Calculations on the In_Pd defect (site 2 of 3) in La2Pd4Al3Si (space group #115) (on 1 of 16 sublattice sites) with DFT-r2SCAN yield an a-axis lattice constant of 4.383 angstrom, a cell parameter along the c axis of 10.20 angstrom, a mean distance between the dopant and its 4 nearest neighbours of 2.700 angstrom and a change in average atomic volume of 1.150 %.